Calculated properties

amorphous indium gallium zinc oxide with an atomic ratio of In:Ga:Zn = 2:1:3, Zn atom (neighbours O at 1.92, 1.96 and 2.08 Å; nearest metal Zn at 2.64 Å; 1.59 Å from the defect) with the most spin in its sphere at an O vacancy with one H 3.5 Å away (charge 0; as H on metal; the missing O was bonded to 1 Ga and 3 Zn; the metals nearest to the vacant site are Zn at 1.6 Å, Zn at 2.0 Å, Zn at 2.0 Å, Zn at 2.2 Å and Zn at 3.2 Å); HSE06 on r2SCAN geometries (remark: not checked against measurements; a learned potential made the glass; the isotropic part lacks core polarization; this form is never the stable one in HSE06); isotropic ⁶⁷Zn hyperfine coupling 323 MHz; principal ⁶⁷Zn hyperfine value (smallest in size) 312 MHz; principal ⁶⁷Zn hyperfine value (middle in size) 313 MHz; principal ⁶⁷Zn hyperfine value (largest in size) 344 MHz
a-Ga-Zn-O (cation ratio Ga:Zn = 2:1), Zn atom (neighbours O at 1.87, 1.91, 2.03 and 2.05 Å; nearest metal Zn at 2.72 Å; 6.49 Å from the defect) at an O vacancy holding one H (charge 0; as H on metal; the missing O was bonded to 2 Ga and 1 Zn; nearest metals Ga at 1.8 Å, Ga at 1.9 Å, Zn at 3.3 Å, Ga at 3.3 Å and Ga at 3.3 Å); HSE06 on r2SCAN geometries (remark: not checked against measurements; a learned potential made the glass; the structure isn't a minimum in HSE06; it may ionize in a larger cell; the isotropic part lacks core polarization; this form is never the stable one in HSE06); isotropic ⁶⁷Zn hyperfine coupling 13.7 MHz; principal ⁶⁷Zn hyperfine value (smallest in size) 13.0 MHz; principal ⁶⁷Zn hyperfine value (middle in size) 13.3 MHz; principal ⁶⁷Zn hyperfine value (largest in size) 14.8 MHz